DFT results

[r2SCAN+rVV10//rev-vdW-DF2] *CHCHC → *CHC + *CH on the Al-terminated (100) facet of RuAl (remark: not checked against measurements): ΔE_rxn (species adsorbed separately) = 1.02 eV
[ωB97M-V//r2SCAN+rVV10] methylated amorphous SiO2 (a model of SiOCH), with 2.8 Si-CH3 and 1.4 OH per nm², reaction imidazole → N2C3H3* + H* (by N-H scission, opening one of the surface's Si-O bonds), 1.45 nm² cell (remark: not checked against measurements; one patch of a glass that a learned potential made; the slab may have a lower form): final-state energy with products adsorbed, relative to reactants at infinite separation = 0.84 eV
[r2SCAN+rVV10//rev-vdW-DF2] CH3C(CH2)NCCH3(a) → CH3CNC(CH2)CH2(a) + H(a) on the Al-terminated (001) face of θ-CuAl2 (remark: not checked against measurements): ΔE_rxn (species adsorbed separately) = 0.34 eV
[rev-vdW-DF2//r2SCAN+rVV10] a-HfO2 slab with 6.7 surface OH per nm², reaction O-H* + PH3 → O-PH2* + H2, 1.19 nm² cell (remark: not checked against measurements; one patch of a glass that a learned potential made): final-state energy with products adsorbed, relative to reactants at infinite separation = -0.01 eV, overall energy change of reaction from isolated reactants to isolated products = 0.06 eV, energy cost of desorbing the volatile by-product = 0.08 eV
[rev-vdW-DF2] CH2NH* → CHNH* + H* on the Si-terminated (10-11) surface of hexagonal MoSi2 (remark: not checked against measurements): ΔE_rxn (species adsorbed separately) = -0.07 eV
[r2SCAN+rVV10//rev-vdW-DF2] reaction Rh(C2H4)2(acac)* + H* → Rh(C2H4)2* + Hacac* on Rh(111), Hacac: acetylacetone (enol), acac: acetylacetonate (remark: this method puts whole depositions too far uphill; the slab's lower magnetic state isn't used): ΔE_rxn (species adsorbed separately) = 0.20 eV
[rev-vdW-DF2] cleavage of bromine from surface-bound TiBr3, with TiBr2 and Br both staying adsorbed, on Al3Ti(110) terminated by aluminum (remark: this method puts whole depositions too far uphill; the program warned about an electronic state): ΔE_rxn (species adsorbed separately) = 0.20 eV
[RPBE//rev-vdW-DF2] decomposition of adsorbed Rh(C2H5)F3 to adsorbed RhF3 and adsorbed C2H5 on Al/Rh-terminated RhAl(110) (remark: this method puts whole depositions too far uphill): ΔE_rxn (species adsorbed separately) = 0.97 eV
[optB88-vdW//rev-vdW-DF2] the reaction MoO(PhMe)* → Mo(PhMe)* + O* on Mo(110) (remark: this method puts whole depositions too far uphill): ΔE_rxn (species adsorbed separately) = -0.16 eV
[RPBE//rev-vdW-DF2] the reaction hfac* → CF2C(O)CHC(CF3)O* + F* on Cu(111), hfac: hexafluoroacetylacetonate (remark: not checked against measurements): ΔE_rxn (species adsorbed separately) = 0.69 eV
[optB88-vdW//rev-vdW-DF2] formation of MoO(NH2)Cl2* and HCl* from MoO(NH2)Cl3* and H* on the (001) facet of β-Mo2N terminated by both molybdenum and nitrogen (remark: this method puts whole depositions too far uphill): ΔE_rxn (species adsorbed separately) = 1.12 eV
[RPBE//r2SCAN+rVV10] Ti(0001) with 7.6 F per nm² on its terrace, etch step *TiF + *F → TiF2(g) (the Ti is an adatom, and takes F from the terrace), 1.19 nm² cell (remark: not checked against measurements; its electronic state is in doubt; r2SCAN+rVV10's magnetism here may be an artefact; the initial surface has a lower form): ΔE to the adsorbed final state, prior to desorption = 0.21 eV, E_rxn to the adsorbed product (lowest-energy configuration found) = 0.11 eV
[r2SCAN+rVV10//rev-vdW-DF2] loss of one H atom from adsorbed CH3CN to the Ni(111) surface, leaving CH2CN* and H* (remark: not checked against measurements): ΔE_rxn (species adsorbed separately) = 0.33 eV
[rev-vdW-DF2//r2SCAN+rVV10] bare Ru(0001) surface, reaction RuO4 → RuO3* + O* at a full inhibitor layer of 1,2,4-triazole (bound by triazole → C2H3N3*; 3.8 per nm²), 1.57 nm² cell (remark: not checked against measurements; its electronic state is in doubt): final-state energy with products adsorbed, relative to reactants at infinite separation = -1.89 eV
[r2SCAN+rVV10//rev-vdW-DF2] surface reaction CH3OH_ads → CH2OH_ads + H_ads on NiAl(110), Al/Ni termination (remark: not checked against measurements): ΔE_rxn (species adsorbed separately) = 0.39 eV
[r2SCAN+rVV10] amorphous Si40O40N18C10H14 cell representing SiOCN with 11 at.% H, reaction Si-C + NH3 → Si-NH2 + H-C of one molecule with one Si-C bond, at one 1.84 Å bond picked as typical, with the attacked Si bonded to 1 O and 3 C, and the leaving C to 2 H and 2 Si at angles of 105°, 109° and 114° to the bond (remark: this method missed its lab check on reaction energies; the glass is a bond-switching model): ΔE_rxn (vs. free molecule + empty glass, negative = favourable) = 0.45 eV
[optB88-vdW//rev-vdW-DF2] elementary step TiCl4* + * → TiCl3* + Cl* on C54-TiSi2(111) with Si termination (remark: this method puts whole depositions too far uphill): ΔE_rxn (species adsorbed separately) = -0.09 eV
[rev-vdW-DF2//r2SCAN+rVV10] otherwise H-covered Ge(001)-2×1 under +1.5% in-plane strain, reaction Cl* + H* → HCl(g) (recombinative desorption) with one atom from each of two neighbouring top atoms that aren't dimerised (GeH-Cl and GeH-H), 2.64 nm² cell (remark: not checked against measurements): ΔE_rxn (separated products) = 0.51 eV, energy change of reaction up to the adsorbed products = 0.37 eV, energy needed to release the adsorbed product into the gas phase = 0.14 eV
[rev-vdW-DF2//r2SCAN+rVV10] bare Co(0001) surface, reaction Ti(NMe2)4 → C8H23N4Ti* + H* (by C-H scission; Ti(NMe2)4 = tetrakis(dimethylamido)titanium), 0.84 nm² cell (remark: not checked against measurements): final-state energy with products adsorbed, relative to reactants at infinite separation = -1.98 eV
[optB88-vdW//r2SCAN+rVV10] clean silicon (100) surface with p(2×2) ordering of buckled dimers, reaction Ge2H6 → GeH2(GeH3)* + H*, 1.18 nm² cell (remark: not checked against measurements): final-state energy with products adsorbed, relative to reactants at infinite separation = -2.36 eV
[r2SCAN+rVV10//rev-vdW-DF2] the reaction TiF4* → TiF3* + F* on N/Ti-terminated TiN(100) (remark: this method puts whole depositions too far uphill): ΔE_rxn (species adsorbed separately) = 1.34 eV
[r2SCAN+rVV10//rev-vdW-DF2] dissociation of adsorbed SiH2OC(CH3)(CHC(CH3)(O)) into adsorbed SiHOC(CH3)(CHC(CH3)(O)) and an adsorbed H atom on the Co/Si-terminated (100) surface of CoSi (remark: not checked against measurements; the slab's lower magnetic state isn't used): ΔE_rxn (species adsorbed separately) = 0.51 eV
[RPBE//r2SCAN+rVV10] wurtzite ZnO(0001) with a bridging hydroxyl coverage of 5.6 OH/nm², reaction O-H* + SiH3(NiPr2) → O-SiH3* + HNiPr2 (first ligand exchange), 1.08 nm² cell (remark: not checked against measurements; the polar slab has an unscreened field): reaction energy after desorption of the gaseous product, relative to the separated reactants = -0.03 eV, overall reaction energy at the best site found, separated reactants to separated products = -0.84 eV, energy of reaction from isolated reactants to adsorbed products, before any product desorbs = 0.31 eV, energy needed to release the adsorbed product into the gas phase = -0.35 eV
[optB88-vdW//rev-vdW-DF2] the reaction cyclo[C(CH2CH3)(SiCl)CHCHCHCH]* → (EtCp)* + SiCl* on Ni-terminated δ-Ni2Si(100) (axes b < a < c) (remark: not checked against measurements): ΔE_rxn (species adsorbed separately) = -0.25 eV
[HSE06-D3(BJ)//r2SCAN+rVV10] amorphous Si2N2O (1.7 NH2/nm², 3.4 OH/nm², 3.4 NH/nm²), reaction AsH3 → AsH2* + H* (with the H going to the surface's N or O, opening one of the surface's Si-N bonds), 1.18 nm² cell (remark: not checked against measurements; its edge-sharing tetrahedra may be unusually reactive; one patch of a glass that a learned potential made; the slab has a lower form): reaction energy from the separated reactants to the adsorbed products, with the surface annealed = -0.26 eV
[RPBE//rev-vdW-DF2] reaction SiBr2Cl* → SiBr2* + Cl* on Si-terminated ZrSi2(021) (axes c < a < b) (remark: not checked against measurements): ΔE_rxn (species adsorbed separately) = -0.68 eV
[r2SCAN+rVV10] amorphous Si3N4 with 4.3 NH2 and 4.3 NH per nm², reaction [C2H3O2]* + HfCpCl3 → Cl* + [C2H3O2]Hf(C5H5)Cl2 (HfCpCl3 = trichloro(cyclopentadienyl)hafnium) at a full inhibitor layer of acetic acid (bound by AcOH + NH2* → C2H3O2* + NH3; 4.3 per nm²), 1.16 nm² cell (remark: not checked against measurements; its edge-sharing tetrahedra may be unusually reactive; one patch of a glass that a learned potential made; the slab has a lower form): overall energy change of reaction from isolated reactants to isolated products = 0.24 eV
[rev-vdW-DF2] SiCl2CH3(a) → CH3(a) + SiCl2(a) on the iridium (111) surface (remark: not checked against measurements): ΔE_rxn (species adsorbed separately) = -0.18 eV
[rev-vdW-DF2] reaction Ir(acac)(CO)2* → Ir(acac)(CO)* + CO* on Al/Ir-terminated IrAl(110), acac: acetylacetonate (remark: this method puts whole depositions too far uphill): ΔE_rxn (species adsorbed separately) = -0.54 eV
[RPBE//rev-vdW-DF2] Rh(PF3)4* → Rh(PF3)3* + PF3* on Si-terminated RhSi(011) (MnP-type, b < a < c) (remark: this method puts whole depositions too far uphill): ΔE_rxn (species adsorbed separately) = -2.32 eV
[HSE06-D3(BJ)//r2SCAN+rVV10 with a ωB97M-V cluster correction] 4H-SiC(0001), with one H on each top Si atom, reaction Si-H* + RuO4 → Si-(RuO4·H)*, 0.98 nm² cell (remark: not checked against measurements; on the hexagonally stacked one of this polytype's two terraces): final-state energy with products adsorbed, relative to reactants at infinite separation = -4.43 eV
[optB88-vdW//rev-vdW-DF2] the reaction CH2NH2* → CHNH2* + H* on Ru/Si-terminated CsCl-type RuSi(110) (remark: not checked against measurements): ΔE_rxn (species adsorbed separately) = 0.34 eV